Simulation summary

CaCoPtO6 in P312
functional: PBEsol+SOC
density of states within about 0.2 eV of the Fermi level: 0.560 states/eV per atom
largest spin moment on one atom: 0.936 μB
largest orbital moment on one atom, in size: 0.121 μB